Calculated properties

PtCoNd2O6 in P2_1/c; r²SCAN+U; current spin polarization along the optimal direction 0.0 %; maximum altermagnetic spin splitting 0.00 eV; average AM spin splitting 0.000 eV; stabilization energy of the best altermagnetic state over the best non-altermagnetic state -2.7 meV per magnetic atom
Cu2CaF7 in C2/c; DFT-r2SCAN; current spin polarization along the optimal direction 99 %; maximum altermagnetic spin splitting 0.51 eV; average AM spin splitting 0.164 eV; stabilization energy of the best altermagnetic state over the best non-altermagnetic state 0.0 meV per magnetic atom
NiAgF4 in P2_1/c; DFT-r2SCAN; current spin polarization along the optimal direction 0.0 %; maximum altermagnetic spin splitting 0.00 eV; average AM spin splitting 0.000 eV; stabilization energy of the best altermagnetic state over the best non-altermagnetic state -3.1 meV per magnetic atom
VBa2H6 in Fm-3m; DFT-r2SCAN; current spin polarization along the optimal direction 0.0 %; maximum altermagnetic spin splitting 0.00 eV; average AM spin splitting 0.000 eV
VTcI6 in P21/m; r²SCAN+rVV10; current spin polarization along the optimal direction 0.0 %; maximum altermagnetic spin splitting 0.00 eV; average AM spin splitting 0.000 eV
CuPbK2Cl6 in P2_1/c; r²SCAN+rVV10; current spin polarization along the optimal direction 0.0 %; maximum altermagnetic spin splitting 0.00 eV; average AM spin splitting 0.000 eV; stabilization energy of the best altermagnetic state over the best non-altermagnetic state -0.9 meV per magnetic atom
CrMnF4 in I4_1md; DFT-r2SCAN; current spin polarization along the optimal direction 0.0 %; maximum altermagnetic spin splitting 0.00 eV; average AM spin splitting 0.000 eV; stabilization energy of the best altermagnetic state over the best non-altermagnetic state -8.7 meV per magnetic atom
pentlandite nonacobalt octasulfide; DFT-r2SCAN; current spin polarization along the optimal direction 0.0 %; maximum altermagnetic spin splitting 0.00 eV; average AM spin splitting 0.000 eV